Simulation summary

DFT (r2SCAN) run on Cd₆GdLa (space group #187) finished: DOS near EF (about ±0.4 eV) = 0.586 states/eV per atom, DOS spin polarization near EF = -4.90 %, maximum site-projected spin moment = 7.302 μB, formation energy referenced to the P63/mmc phases of GdCd₃ and LaCd₃ = 7.897 meV atom⁻¹
hybrid DFT (HSE06) run on Zn₂MgRb₂Se₄ (space group #12) finished: V/N = 26.9 Å3/atom
SCAN run on GeSi₇ (space group #12) finished: DOS near EF (about ±0.4 eV) = 0.437 states/eV per atom
HISS run on InAgAu (space group #107) finished: computed bandgap energy = 0.00 eV
optB88-vdW run on Mg4As3 (space group I-43d), neutral Mg interstitial, 56-atom cell, Mg-rich (remark: doubtful: it includes the strain energy of another functional's geometry) finished: formation enthalpy = 0.62 eV
OFR2 run on CoRuY₂Si₂ (space group #115), neutral V_{Ru}, 24-atom simulation cell finished: DOS near EF (about ±0.4 eV) = 0.638 states/eV per atom
DFT-PBEsol run on B-type scandium oxide, Sn_{Sc} (site 3 of 3), 1 of 12 replaced finished: computed largest gap near EF = 3.261 eV, computed occupied-unoccupied gap = 0.000 eV [experiment: undoped Sc2O3 (Ia-3): band gap 6.0 eV (approximate)]
PET-MAD-S 1.6 (machine-learned potential) run on ScHfN2 (space group P63/mmc), neutral B interstitial, 32-atom cell, from the pure elements finished: formation enthalpy = 3.70 eV
DFT (r2SCAN) run on GaIn₂NSb₂ (space group #156), (11-20) surface, d_slab = 6.2 Å finished: E_vac − E_VBM = 4.79 eV
DFT (r2SCAN) run on C-type yttrium oxide, Nb_{Y} (site 1 of 2), 1 of 16 replaced finished: substitutional energy = 4.65 eV
DFT-PBEsol run on Ni₃Cr₃C₂N₂ (space group #8) finished: D_calc = 7.515 g/cm3, mean NN distance = 1.948 Å, lattice parameter a = 9.306 Å, lattice constant b = 2.699 Å, c lattice constant = 6.759 Å, interaxial angle β in the conventional cell = 90.21 degrees
hybrid DFT (HSE06) run on MnAlSi (space group P4/nmm), (001) surface, 11.4 Å film finished: DOS near EF (about ±0.2 eV) = 0.267 states/eV per atom, DOS spin polarization near EF = -6.35 %, maximum site-projected spin moment = 3.359 μB